[transition-state theory on optB88-vdW//r²SCAN+rVV10] W (110), bare, reaction Hf(NMe2)4 → Hf(NMe2)3* + NMe2* (Hf(NMe2)4 = tetrakis(dimethylamido)hafnium) at a full inhibitor layer of 1,3-dimethylimidazol-2-ylidene (bound by IMe → C5H7N2* + ½ H2; 3.4 per nm²), less one molecule per cell,, 1.48 nm² cell, gas at 10 Pa (remark: not checked against measurements; the product can fall back, so it assumes a further step that takes 1 s; with estimated vibrations): log10 of the site-normalised net rate (s⁻¹) at 150 °C, parallel reactions not considered = -26.2, log10 of the site-normalised net rate (s⁻¹) at 250 °C, parallel reactions not considered = -25.0, log10 of the site-normalised net rate (s⁻¹) at 350 °C, parallel reactions not considered = -24.1
[transition-state theory on HSE06-D3(BJ)//r²SCAN+rVV10] Si(100)-(2×1), with one H on each dimer atom, reaction Si-H* + Mo(cht)(CO)3 → Si-Mo(CO)3(cht·H)* (Mo(cht)(CO)3 = tricarbonyl(cycloheptatriene)molybdenum), 1.18 nm² cell, gas at 10 Pa (remark: r2SCAN+rVV10 missed its lab check on sticking probabilities; the product can fall back, so it assumes a further step that takes 1 s): log10 of the site-normalised net rate (s⁻¹) at 150 °C, parallel reactions not considered = -9.0, log10 of the site-normalised net rate (s⁻¹) at 250 °C, parallel reactions not considered = -10.1, log10 of the site-normalised net rate (s⁻¹) at 350 °C, parallel reactions not considered = -10.8, log10 of the site-normalised net rate (s⁻¹) at 450 °C, parallel reactions not considered = -11.3
[transition-state theory on HSE06-D3(BJ)//r²SCAN+rVV10] amorphous SiO2 with 4.1 OH per nm², reaction O-H* + HfCl4 → O-HfCl3* + HCl at a full inhibitor layer of (3-aminopropyl)triethoxysilane (bound by APTES + H* → SiC7H18NO2* + C2H6O; 1.4 per nm²), 1.45 nm² cell, gas at 10 Pa (remark: not checked against measurements; from a constrained structure, not a true saddle; one patch of a glass that a learned potential made; the products lie above the transition state; the slab has a lower form; with estimated vibrations): log10 of the site-normalised net rate (s⁻¹) at 150 °C, parallel reactions not considered = 4.2, log10 of the site-normalised net rate (s⁻¹) at 250 °C, parallel reactions not considered = 4.1, log10 of the site-normalised net rate (s⁻¹) at 350 °C, parallel reactions not considered = 4.1
[transition-state theory on r²SCAN+rVV10] Ru (0001), bare, reaction Ru(EtCp)2 → C14H17Ru* + H* (by C-H scission; Ru(EtCp)2 = bis(ethylcyclopentadienyl)ruthenium) at a full inhibitor layer of acetylacetone (enol) (bound by Hacac → C5H7O2* + ½ H2; 2.5 per nm²), 1.57 nm² cell, gas at 10 Pa (remark: not checked against measurements; assumes that the H is carried off; from a constrained structure, not a true saddle; the inhibitors move aside, over an unknown barrier; with estimated vibrations): log10 of the site-normalised net rate (s⁻¹) at 150 °C, parallel reactions not considered = 1.0, log10 of the site-normalised net rate (s⁻¹) at 250 °C, parallel reactions not considered = 0.5, log10 of the site-normalised net rate (s⁻¹) at 350 °C, parallel reactions not considered = 0.2
[transition-state theory on HSE06-D3(BJ)//r²SCAN+rVV10] a-Si₃N₄ surface bearing 4.3 NH₂ groups and 4.3 NH groups per nm², reaction C4H7O2* + H* → C3H8 + CO2* at a full inhibitor layer of butanoic acid (bound by nPrCOOH + NH2* → C4H7O2* + NH3; 4.3 per nm²), 1.16 nm² cell (remark: r2SCAN+rVV10 missed its lab check on layers' densities and losses; its edge-sharing tetrahedra may be unusually reactive; one patch of a glass that a learned potential made; the loss may only thin the layer; the slab has a lower form): log10 of the site-normalised net rate (s⁻¹) at 150 °C, parallel reactions not considered = -30.1, log10 of the site-normalised net rate (s⁻¹) at 250 °C, parallel reactions not considered = -21.8, log10 of the site-normalised net rate (s⁻¹) at 350 °C, parallel reactions not considered = -16.2, log10 of the site-normalised net rate (s⁻¹) at 450 °C, parallel reactions not considered = -12.1
[transition-state theory on optB88-vdW//r²SCAN+rVV10] clean (100)-oriented TiN surface, reaction Ru(EtCp)(dmpd) → Ru(EtCp)* + dmpd* (Ru(EtCp)(dmpd) = (2,4-dimethylpentadienyl)(ethylcyclopentadienyl)ruthenium) at a full inhibitor layer of pyridine (bound by pyridine → C5H4N* + ½ H2; 4.5 per nm²), 1.78 nm² cell, gas at 10 Pa (remark: not checked against measurements; from a constrained structure, not a true saddle; its electronic state is in doubt; the final products' energy is unknown; with estimated vibrations): log10 of the site-normalised net rate (s⁻¹) at 150 °C, parallel reactions not considered = -99.0, log10 of the site-normalised net rate (s⁻¹) at 250 °C, parallel reactions not considered = -80.4, log10 of the site-normalised net rate (s⁻¹) at 350 °C, parallel reactions not considered = -67.7
[transition-state theory on ωB97M-V//r²SCAN+rVV10] amorphous HfO₂ with 6.7 OH/nm², reaction O-H* + MoO2Cl2 → O-MoO2Cl* + HCl at a full inhibitor layer of butanethiol (bound by BuSH + OH* → C4H9S* + H2O; 3.3 per nm²), less one molecule per cell,, 1.19 nm² cell, gas at 10 Pa (remark: not checked against measurements; one patch of a glass that a learned potential made; with estimated vibrations): log10 of the site-normalised net rate (s⁻¹) at 250 °C, parallel reactions not considered = 4.2, log10 of the site-normalised net rate (s⁻¹) at 400 °C, parallel reactions not considered = 3.8, log10 of the site-normalised net rate (s⁻¹) at 550 °C, parallel reactions not considered = 3.0
[transition-state theory on rev-vdW-DF2//r²SCAN+rVV10] Cu (110), bare, reaction Hf(NMe2)4 → Hf(NMe2)3* + NMe2* (Hf(NMe2)4 = tetrakis(dimethylamido)hafnium) at a full inhibitor layer of butanethiol (bound by BuSH → C4H9S* + ½ H2; 5.6 per nm²), 1.08 nm² cell, gas at 10 Pa (remark: not checked against measurements; a surface atom is drawn up, over an unknown barrier; from a constrained structure, not a true saddle; the final products' energy is unknown; the inhibitors move aside, over an unknown barrier; with estimated vibrations): log10 of the site-normalised net rate (s⁻¹) at 150 °C, parallel reactions not considered = -52.1, log10 of the site-normalised net rate (s⁻¹) at 250 °C, parallel reactions not considered = -43.2, log10 of the site-normalised net rate (s⁻¹) at 350 °C, parallel reactions not considered = -37.1